Ti3VO8 (space group P1), neutral V interstitial, 36-atom cell by DFT (PBEsol) => net μ_spin per cell 7.964 Bohr magnetons
Hf₂ZrS₃Se₃ (space group P3m1), Sb-on-Se substitution (site 3 of 3), on 1 of 12 sublattice sites by PBE+D3(BJ) (remark: doubtful: the moment doesn't fit the electron count, so bands are partly filled on this k-mesh) => net μ_spin per cell 0.556 Bohr magnetons, largest local spin magnetic moment μ_spin 0.115 Bohr magnetons
AgTaO₃ (space group R-3c), Mo-on-Ta substitution, on 1 of 8 sublattice sites by SCAN (remark: doubtful) => net μ_spin per cell 0.333 Bohr magnetons, largest local spin magnetic moment μ_spin 0.282 Bohr magnetons
Pb₅S₃Se₂ (space group C2/m), neutral missing Pb atom (site 2 of 3), supercell of 30 atoms by SCAN => net μ_spin per cell 0.019 Bohr magnetons, largest local spin magnetic moment μ_spin 0.001 Bohr magnetons